InLiRb2P2 (Ibam) was studied in r2SCAN+rVV10, where its heat of formation equals -0.6 eV/atom.
Y5Te (P4/mmm) was studied in DFT (r2SCAN), where its bulk elastic modulus equals 48 GPa.
Zn3Au4Y2 (Cmce) was studied in DFT (r2SCAN), where its shortest Au–Zn bond length equals 2.56 Å and its shortest Y–Au bond length equals 3.05 Å.
Ru3Sc7 (C2/m) was studied in DFT (r2SCAN), where its imaginary part of the interband dielectric function at 0.5 eV equals 54, its imaginary part of the interband dielectric function at 0.75 eV equals 34, its imaginary part of the interband dielectric function at 1 eV equals 26, its imaginary part of the interband dielectric function at 1.25 eV equals 27, its imaginary part of the interband dielectric function at 1.5 eV equals 29 and its imaginary part of the interband dielectric function at 2 eV equals 28.